TaO2 (P21/c); r2SCAN; a-axis length: 5.689 Å; b-axis lattice constant: 4.850 Å; unit-cell edge length c: 5.689 Å; density ρ: 10.11 g/cc; avg. NN distance r_NN: 1.970 Å; β angle of the conventional unit cell: 117.0 deg [experiment: TaO2 (tetragonal, P42/mnm): density 10 g/cm³ (298 K)]
HfTaB4 (P6/mmm); rMS-RPBEl; theoretical band gap: 0.0 eV
Cr5Fe3 (Cmmm), (0 1 0) facet, d_slab = 3.9 Å; r2SCAN; avg. NN distance r_NN: 2.310 Å; film thickness t from the outermost nuclear positions: 2.012 Å; closest atom–atom distance: 2.155 Å
MgScCuZn (F-43m), (1 1 0) facet, d_slab = 6.8 Å; PBEsol; surface energy σ: 1.4 J/m2
TiSn4S2Se8 (P3m1), neutral S-on-Se antisite (site 4 of 8), 45-atom host supercell, chemical potentials taken from the elemental phases; rVV10; formation enthalpy: -0.3 eV
Cu2HgSiS3Te (Cm), substitutional Cd impurity at the Hg site, 1 out of 4; HSE06; theoretical maximum bandgap in the neighbourhood of the Fermi energy: 1.275 eV; theoretical E_LUMO − E_HOMO: 1.275 eV
Sr2Ni2SnSi3 (Cm); HSE06; theoretical band gap: 0.0 eV
SnPt4Se10 (P-3m1), neutral Pt interstitial, 45-atom cell; TASK (remark: doubtful: the cells may differ in a second way, such as a distortion that only some of them made, so their differences needn't come from the stated change); density of states within about 0.4 eV of the Fermi energy: 0.164 states/eV per atom